Computed values

## Ti2CO2 (I-4m2), at 12 GPa
HSE results
calculated lowest direct bandgap: 1.508 eV

## MnFePtPd (Pmmm)
GGA-PBE results
largest atomic spin magnetic moment: 3.349 Bohr magnetons